Calculated properties

Calculations on Ba2SnBi [P4/mmm] with HSE06 yield a N(E) within ~0.4 eV of EF of 0.432 states/eV per atom and a highest Γ-point phonon frequency of the simulation cell of 122.8 cm⁻¹.
Calculations on TaNb2Au6In3 [Cmmm] with HSE06 yield a N(E) within ~0.4 eV of EF of 0.346 states/eV per atom.